Calculated properties

Task: estimate the DFT (r2SCAN) result for the (001) surface of Mg4In2N [I41/amd] (ending in In over Mg).
Answer: work function φ 4.03 eV

Q: What does r2SCAN+rVV10 with HSE06 band edges give for Zn-site Al (Al$_{Zn}$) in CsTmZnSe$_{3}$ [Cmcm, #63] (remark: further charges may be stable; 4f levels left out)?
A: The trap level E$_{t}$ − E$_{v}$ (+1/-1) is 2.80 eV and the trap depth E$_{c}$ − E$_{t}$ (+1/-1) is 0.26 eV.